Computed values

crystal; case; theory; remark; result
surface reaction NH2NH_ads → NHNH_ads + H_ads on single-crystal Ir(100); -; harmonic transition-state theory on optB88-vdW//rev-vdW-DF2; the same calculation in rev-vdW-DF2 missed its lab check on barriers; "base-10 logarithm of the forward reaction rate constant in s⁻¹ at 200 °C 6.8; base-10 logarithm of the forward reaction rate constant in s⁻¹ at 300 °C 7.9; base-10 logarithm of the forward reaction rate constant in s⁻¹ at 400 °C 8.7; log10 kb (s⁻¹ per site, unit coverages) at 300 °C -0.3"
reaction Rh(CH2CHCHCH2)(Cp)* → Rh(CH2CHCCH2)(Cp)* + H* on Rh(111) precovered with 1.9 (Cp) per nm²; 1.57 nm² cell; harmonic transition-state theory on r²SCAN+rVV10//rev-vdW-DF2; "the same calculation in rev-vdW-DF2 missed its lab check on clean surfaces' barriers; an adsorbate's ring lies on the surface, and has nearly left its metal; an adsorbed state may be short-lived; DFT didn't follow the whole path; the slab's lower magnetic state isn't used; may be too fast, as any rise to the separated fragments isn't counted"; "base-10 logarithm of the forward reaction rate constant in s⁻¹ at 200 °C 7.5; base-10 logarithm of the forward reaction rate constant in s⁻¹ at 300 °C 8.3; base-10 logarithm of the forward reaction rate constant in s⁻¹ at 400 °C 8.9"
loss of one O atom from adsorbed HCOOH to the Mo(321) surface, leaving CHOH* and O*, at a C6H6 precoverage of 1.2 per nm²; 1.67 nm² cell; harmonic transition-state theory on optB88-vdW//rev-vdW-DF2; the same calculation in rev-vdW-DF2 missed its lab check on clean surfaces' barriers; "base-10 logarithm of the forward reaction rate constant in s⁻¹ at 200 °C 8.0; base-10 logarithm of the forward reaction rate constant in s⁻¹ at 300 °C 8.9; base-10 logarithm of the forward reaction rate constant in s⁻¹ at 400 °C 9.4; log10 kb (s⁻¹ per site, unit coverages) at 300 °C -2.2"